Simulation summary

Q: What does HSE give for PON in P1?
A: The theoretical direct band gap is 6.72 eV.

Q: What does GGA-PBE give for Cs2Pt3Te2Se2 in R3m?
A: The theoretical direct band gap is 1.39 eV.

Task: estimate the HSE result for BaGaLaO$_4$ in I4mm.
Answer: theoretical direct band gap 4.60 eV

Task: estimate the HSE result for Cl$_6$Cs$_2$CuSb in Fm$\bar{3}$m.
Answer: theoretical direct band gap 2.98 eV, density ρ 3.82 g/cc and decomposition energy (negative if stable) 43 meV per atom